Computed values

- alpha-AgSbS2 (C2/c), +1.5% uniaxial strain along [001]: PBE+D3 calculated minimum direct band gap 1.485 eV [observed: unstrained AgSbS2 (miargyrite, C2/c): band gap = 1.7 eV]